Calculated properties

DFT (PBEsol) predicts that orthorhombic RuSc3C4 (Immm) (crystal structure from r²SCAN, cell edges a, b, c in order of increasing length) (remark: the lattice has imaginary phonons at 295 K in one or more functionals) has an average Fermi velocity of 3.63 ×10⁵ m/s.